r2SCAN predicts that Sr3Al2Si2 (strontium aluminum silicide) (Immm) has a root-mean-square displacement of Sr along one axis at 298 K of 0.101 Å, a root-mean-square displacement of Al along one axis at 298 K of 0.097 Å and a root-mean-square displacement of Si along one axis at 298 K of 0.098 Å. r2SCAN + SOC gives mobile electrons in Na2PtO3 (sodium platinum oxide) (Fddd) a maximum PF/τ at 300 K of 11 ×10¹⁰ W/(m K² s), a maximum PF/τ at 600 K of 20 ×10¹⁰ W/(m K² s) and a maximum PF/τ at 900 K of 22 ×10¹⁰ W/(m K² s). r2SCAN gives SSe3Zn4 (P-43m) an electron-phonon contribution to the band gap temperature coefficient at 300 K (fixed lattice) of -0.34 meV/K, a band gap ZPR at fixed lattice parameters of -70 meV and an electron-phonon renormalization of the band gap at 300 K (fixed lattice) of -141 meV. r2SCAN + SOC predicts that delafossite CuInO2 (R-3m) (remark: The undoped crystal's own electrons and holes change the coefficient by 10 μV/K or more up to 10¹⁹ per cm³ at 600 K and up to 10²⁰ at 900 K, and the second set's often at heavier doping and lower temperature too. Those values, of which some even have their sign reversed, hang on the gap, and on giving electrons and holes the same relaxation time. r2SCAN usually makes a gap too narrow. HSE06 gives these bands a gap of 1.68 eV) has an undoped Seebeck coefficient at 600 K in the density-of-states scattering model of -526 uV/K and an undoped Seebeck coefficient at 900 K in the density-of-states scattering model of -351 uV/K.